- reaction HfF2(NH3)(g) → HfF(NH3)(g) + F(g): CCSD(T)//ωB97X-D3(BJ) (remark: not checked against measurements; the spin-orbit correction may lower a closed shell slightly too much) bond dissociation energy (BDE) at 0 K 6.79 eV
- fluorine incorporated in place of oxygen in an amorphous In-Ga-O network (In-to-Ga ratio of 1 to 1), charge -1, as a fluoride ion, with two electrons trapped near it, with F bonded to In at 2.18 Å, In at 2.19 Å: r2SCAN (remark: a learned potential made the glass) highest harmonic vibrational frequency of the defect atoms (host fixed) 331 cm⁻¹, Bader effective charge of that F -0.80 e